Simulation summary

We ran HSE on FePb4 in P4/mcc, #124 (remark: doubtful) and found that its bulk modulus is 39 GPa.

We ran r²SCAN on Nb8Au in I4/mmm, #139 and found that its bulk modulus is 182 GPa.